Computed values

With Boltzmann equation in PET-MAD, on a structure that the potential relaxed and DFT didn't, we obtain for PdZrSe2S2 (space group P-3m1) (temperature: 300) a share of the lattice thermal conductivity that is tunnelling between modes at 300 K by the Boltzmann equation in a learned potential of 0.0 %, a share of the heat-carrying phonons' scattering that is by four-phonon collisions at 300 K by the Boltzmann equation in a learned potential of 6 % and a free path beyond which half of the heat is carried at 300 K by the Boltzmann equation in a learned potential of 64.6 nm.
With Boltzmann equation in PET-MAD, on a structure that the potential relaxed and DFT didn't, we obtain for LuBiO4 (space group Cmmm) (temperature: 300) a share of the lattice thermal conductivity that is tunnelling between modes at 300 K by the Boltzmann equation in a learned potential of 1 %, a share of the heat-carrying phonons' scattering that is by four-phonon collisions at 300 K by the Boltzmann equation in a learned potential of 7 % and a free path beyond which half of the heat is carried at 300 K by the Boltzmann equation in a learned potential of 49.8 nm.
Calculations on CsSrBiO3 (space group P63mc) (temperature: 300) with Boltzmann equation in PET-MAD, on a structure that the potential relaxed and DFT didn't yield a share of the lattice thermal conductivity that is tunnelling between modes at 300 K by the Boltzmann equation in a learned potential of 11 %, a share of the heat-carrying phonons' scattering that is by four-phonon collisions at 300 K by the Boltzmann equation in a learned potential of 10 % and a free path beyond which half of the heat is carried at 300 K by the Boltzmann equation in a learned potential of 11.4 nm.
With Boltzmann equation in PET-MAD, on a structure that the potential relaxed and DFT didn't, we obtain for AgGaS2 (space group C222) (temperature: 300) a share of the lattice thermal conductivity that is tunnelling between modes at 300 K by the Boltzmann equation in a learned potential of 21 %, a share of the heat-carrying phonons' scattering that is by four-phonon collisions at 300 K by the Boltzmann equation in a learned potential of 24 % and a free path beyond which half of the heat is carried at 300 K by the Boltzmann equation in a learned potential of 6.9 nm.
With Boltzmann equation in PET-MAD, on a structure that the potential relaxed and DFT didn't, we obtain for Cs2PdSb2 (space group Cmcm) (temperature: 300) a share of the lattice thermal conductivity that is tunnelling between modes at 300 K by the Boltzmann equation in a learned potential of 17 %, a share of the heat-carrying phonons' scattering that is by four-phonon collisions at 300 K by the Boltzmann equation in a learned potential of 21 % and a free path beyond which half of the heat is carried at 300 K by the Boltzmann equation in a learned potential of 8.8 nm.
Calculations on ScIn2Ga3O9 (space group P63cm) (temperature: 300) with Boltzmann equation in PET-MAD, on a structure that the potential relaxed and DFT didn't yield a share of the lattice thermal conductivity that is tunnelling between modes at 300 K by the Boltzmann equation in a learned potential of 5 %, a share of the heat-carrying phonons' scattering that is by four-phonon collisions at 300 K by the Boltzmann equation in a learned potential of 4 % and a free path beyond which half of the heat is carried at 300 K by the Boltzmann equation in a learned potential of 64.4 nm.
Calculations on Cs2U2O7 (space group C2/m) (temperature: 300) with Boltzmann equation in PET-OMat, on a structure that the potential relaxed and DFT didn't yield a share of the lattice thermal conductivity that is tunnelling between modes at 300 K by the Boltzmann equation in a learned potential of 22 %, a share of the heat-carrying phonons' scattering that is by four-phonon collisions at 300 K by the Boltzmann equation in a learned potential of 18 % and a free path beyond which half of the heat is carried at 300 K by the Boltzmann equation in a learned potential of 2.5 nm.
With Boltzmann equation in PET-MAD, on a structure that the potential relaxed and DFT didn't, we obtain for PdSe2 (space group P21/c) (temperature: 300) a share of the lattice thermal conductivity that is tunnelling between modes at 300 K by the Boltzmann equation in a learned potential of 1 %, a share of the heat-carrying phonons' scattering that is by four-phonon collisions at 300 K by the Boltzmann equation in a learned potential of 10 % and a free path beyond which half of the heat is carried at 300 K by the Boltzmann equation in a learned potential of 53.3 nm.
With Boltzmann equation in PET-OMat, on a structure that the potential relaxed and DFT didn't, we obtain for PbMg(CO3)2 (space group R-3) (temperature: 300) a share of the lattice thermal conductivity that is tunnelling between modes at 300 K by the Boltzmann equation in a learned potential of 19 %, a share of the heat-carrying phonons' scattering that is by four-phonon collisions at 300 K by the Boltzmann equation in a learned potential of 20 % and a free path beyond which half of the heat is carried at 300 K by the Boltzmann equation in a learned potential of 8.5 nm.
Calculations on AgNdTe2 (space group P21212) (temperature: 300) with Boltzmann equation in PET-OMat, on a structure that the potential relaxed and DFT didn't yield a share of the lattice thermal conductivity that is tunnelling between modes at 300 K by the Boltzmann equation in a learned potential of 39 %, a share of the heat-carrying phonons' scattering that is by four-phonon collisions at 300 K by the Boltzmann equation in a learned potential of 13 %, a free path beyond which half of the heat is carried at 300 K by the Boltzmann equation in a learned potential of 17.9 nm, a lattice thermal conductivity along a at 300 K by the Boltzmann equation in a learned potential of 0.59 W/(m K), a lattice thermal conductivity along b at 300 K by the Boltzmann equation in a learned potential of 0.56 W/(m K) and a lattice thermal conductivity along c at 300 K by the Boltzmann equation in a learned potential of 0.54 W/(m K).
Calculations on Li2UO4 (space group Cmmm) (temperature: 300) with Boltzmann equation in PET-OMat, on a structure that the potential relaxed and DFT didn't yield a share of the lattice thermal conductivity that is tunnelling between modes at 300 K by the Boltzmann equation in a learned potential of 2 %, a share of the heat-carrying phonons' scattering that is by four-phonon collisions at 300 K by the Boltzmann equation in a learned potential of 7 % and a free path beyond which half of the heat is carried at 300 K by the Boltzmann equation in a learned potential of 40.7 nm.
With Boltzmann equation in PET-MAD, on a structure that the potential relaxed and DFT didn't, we obtain for NiAsP7 (space group C2/m) (temperature: 300) a share of the lattice thermal conductivity that is tunnelling between modes at 300 K by the Boltzmann equation in a learned potential of 1 %, a share of the heat-carrying phonons' scattering that is by four-phonon collisions at 300 K by the Boltzmann equation in a learned potential of 6 % and a free path beyond which half of the heat is carried at 300 K by the Boltzmann equation in a learned potential of 89.0 nm.
With Boltzmann equation in PET-MAD, on a structure that the potential relaxed and DFT didn't, we obtain for LaYO3 (space group R3c) (temperature: 300) a share of the lattice thermal conductivity that is tunnelling between modes at 300 K by the Boltzmann equation in a learned potential of 4 %, a share of the heat-carrying phonons' scattering that is by four-phonon collisions at 300 K by the Boltzmann equation in a learned potential of 4 % and a free path beyond which half of the heat is carried at 300 K by the Boltzmann equation in a learned potential of 96.0 nm.
With Boltzmann equation in PET-MAD, on a structure that the potential relaxed and DFT didn't, we obtain for PbWO4 (space group I41/a) (temperature: 300) a share of the lattice thermal conductivity that is tunnelling between modes at 300 K by the Boltzmann equation in a learned potential of 26 %, a share of the heat-carrying phonons' scattering that is by four-phonon collisions at 300 K by the Boltzmann equation in a learned potential of 17 % and a free path beyond which half of the heat is carried at 300 K by the Boltzmann equation in a learned potential of 3.2 nm.
With Boltzmann equation in PET-MAD, on a structure that the potential relaxed and DFT didn't, we obtain for KBeAs (space group P-6m2) (temperature: 300, grain: 50) a share of the lattice thermal conductivity that is tunnelling between modes at 300 K by the Boltzmann equation in a learned potential of 0.0 %, a share of the heat-carrying phonons' scattering that is by four-phonon collisions at 300 K by the Boltzmann equation in a learned potential of 26 %, a free path beyond which half of the heat is carried at 300 K by the Boltzmann equation in a learned potential of 40.9 nm and a mean lattice thermal conductivity in grains of 50 nm at 300 K by the Boltzmann equation in a learned potential of 8.17 W/(m K).
Calculations on Rb2SnSb2 (space group Ibam) (temperature: 300) with Boltzmann equation in PET-MAD, on a structure that the potential relaxed and DFT didn't yield a share of the lattice thermal conductivity that is tunnelling between modes at 300 K by the Boltzmann equation in a learned potential of 9 %, a share of the heat-carrying phonons' scattering that is by four-phonon collisions at 300 K by the Boltzmann equation in a learned potential of 15 % and a free path beyond which half of the heat is carried at 300 K by the Boltzmann equation in a learned potential of 16.3 nm.